Computed values

According to DFT (LDA), CuSe2 (Pa-3) (remark: doubtful: it includes the strain energy of another functional's geometry) has a ΔEf of -0.11 eV per atom. As measured, CuSe2 (phase not stated) has a formation enthalpy of -10.3 kcal/mol (298 K).

According to DFT-PBEsol, AuAg2 (No. 164) has a ΔEf of -0.03 eV per atom.

According to SCAN, SnBi2Se2S (Imm2) (remark: doubtful: it includes the strain energy of another functional's geometry) has a ΔEf of -0.14 eV per atom.

According to PBE+D3(BJ), InGaSe2 (No. 8) has a ΔEf of -0.50 eV per atom.

According to DFT-PBEsol, TiVSi4 (Amm2) has a ΔEf of -0.51 eV per atom.

At the BLYP level, CoNi4Si5 (Cmmm) (remark: doubtful: it includes the strain energy of another functional's geometry) shows a ΔEf of 0.04 eV per atom.

According to DFT-PBE, MgZn2-type KAu2 has a ΔEf of -0.30 eV per atom.

According to DFT (LDA), GaAl2NAs2 (No. 44) (remark: doubtful: it includes the strain energy of another functional's geometry) has a ΔEf of -0.55 eV per atom.

According to DFT (LDA), NiS (P42/mmc) (remark: doubtful: it includes the strain energy of another functional's geometry) has a ΔEf of -0.45 eV per atom. As measured, NiS (millerite, R3m) has a formation enthalpy of -84.89 kJ/mol (298.15 K).

According to PET-OMat-S (machine-learned potential), Co2NiRhAg4Cu8 (No. 99) has a ΔEf of 0.21 eV per atom.

At the PBE+D3 level, corundum-type indium(III) oxide (remark: doubtful: it includes the strain energy of another functional's geometry) shows a ΔEf of -1.54 eV per atom. Experiment gives it a formation enthalpy of -925.92 kJ/mol, or -1.9193 eV/atom (α, 298 K).

At the DFT (LDA) level, a sheet of 3R-MoSSe (R3m) (1 layer) (remark: doubtful: it includes the strain energy of another functional's geometry) shows a ΔEf of -0.87 eV per atom.

At the DFT-PBEsol level, Ga3Sc2AlP3N3 (No. 8) shows a ΔEf of -0.86 eV per atom.

At the SCAN level, A15 Nb3Au (remark: doubtful: it includes the strain energy of another functional's geometry) shows a ΔEf of -0.24 eV per atom.

According to PBE+D3(BJ), zirconium(IV) chloride (No. 13) has a ΔEf of -1.95 eV per atom. Experiment gives ZrCl4 (P2/c) a formation enthalpy of -1.99 eV/atom (298 K).

According to PET-OMat-S (machine-learned potential), CoPd (No. 166) has a ΔEf of 0.10 eV per atom.